Calculated properties

## BaCuZn2 (R-3m)
PET-OMAD-S (machine-learned potential) results
shear modulus (Hill average): 18.21 GPa
Young's modulus (Hill average): 48.33 GPa
elastic constant C11: 106.2 GPa
elastic constant C12: 43.46 GPa
elastic constant C13: 17.18 GPa
elastic constant C33: 69.44 GPa